DFT results

C₁₂H₁₀Cl₂CdN₂O₄ [P1̄, #2] | DFT (LDA) | computed bandgap: 2.24 eV
TlGaSSe [P3m1, #156], under uniaxial strain of +1.5% in the [11̄00] direction | B1WC | computed minimum direct band gap: 0.919 eV
Li3PO4 [Pnma], +3% biaxial strain in the (010) plane, other dimensions held | DFT (r2SCAN) | wavenumber of the lowest-lying optical phonon at the Brillouin zone centre (negative if imaginary): 91.29 1/cm
IrNi₅ [P6̄2m, #189], at 16 GPa | vdW-DF-cx | net spin moment: 0.51 μB per atom
TlCrF₆ [R3̄, #148], +1.5% equibiaxial strain in (0001) | SOGGA11-X | computed bandgap: 6.15 eV
Mo₃Si₅C₈ [P3m1, #156] | MACE-MPA-0 (machine-learned potential) | G_VRH: 95.20 GPa | VRH Young's modulus: 241.4 GPa | C11: 312.2 GPa | C12: 85.89 GPa | C13: 107.8 GPa | C33: 335.3 GPa
Mn₄GeC₂As [P6̄m2, #187] | DFT (r2SCAN) | density of states within about 0.2 eV of the Fermi energy: 0.485 states/eV per atom | spin polarization ratio near the Fermi energy: 1.28 % | largest local magnetic moment (spin contribution): 2.451 μB
C2I4O2Pt2 [C2/c], -2.25% biaxial strain in the (001) plane | DFT (r2SCAN) (remark: doubtful) | CBM effective mass: 2.30 m_e
MoReS3Se [P3m1], at 2 GPa | DFT (LDA) | density of states within about 0.2 eV of the Fermi energy: 0.608 states/eV per atom | largest local magnetic moment (spin contribution): 0.001 μB
Zr3MnAl3Si2 [P-62m] | hybrid DFT (HSE06) | B_0: 137 GPa
NiCo₆Ag [P4/mmm, #123] | r2SCAN+rVV10 | net spin moment: 1.52 μB per atom
Ta₄RhSi [I422, #97] | HSE12s | computed bandgap: 0.00 eV
Ti₂CrCN₂ [Fmm2, #42], at 8 GPa | OFR2 | density of states within about 0.4 eV of the Fermi energy: 0.279 states/eV per atom | largest local magnetic moment (spin contribution): 2.258 μB
PdTaF6 [Fm-3m], at 6 GPa | SOGGA | cell volume per atom: 17.4 Å^3/atom
Ti₂RhNiAg₂Al₂ [P4̄m2, #115] | DFT (r2SCAN) | cell volume per atom: 14.8 Å^3/atom
Fe12Al3Ga [Imm2], no spin | DFT-PBEsol | cell volume per atom: 10.8 Å^3/atom
Cs₂SnBrCl₃I₂ [Aem2, #39] | DFT (r2SCAN) | hole eff. mass (directional harmonic avg.): 0.870 m_e | energy relative to the ordered Fmm2 structure: 5.461 meV per atom
ordered CuAl₀.₂₅Ga₀.₇₅O₂ [P1, #1] | DFT-PBEsol | heat of formation: -1.42 eV/atom
Pd5Hg [P4/mmm] | DFT-PBEsol | cell volume per atom: 15.4 Å^3/atom
YMnC₂ [Cmcm, #63], 90° spin-spiral state | DFT (r2SCAN) (remark: doubtful) | cell volume per atom: 12.1 Å^3/atom
Pt5PbP [P4/mmm], -2.4% biaxial strain in the (110) plane | rVV10 | density of states within about 0.2 eV of the Fermi energy: 0.428 states/eV per atom
CrIr₇ [Fm3̄m, #225] | hybrid DFT (HSE06) | computed bandgap: 0.00 eV
Be2SnPbAs4 [I-4], at 1 GPa | hybrid DFT (HSE06) | computed bandgap: 0.58 eV
MgTl₂Se₄ [P4̄2m, #111] | DFT (r2SCAN) | cell volume per atom: 29.7 Å^3/atom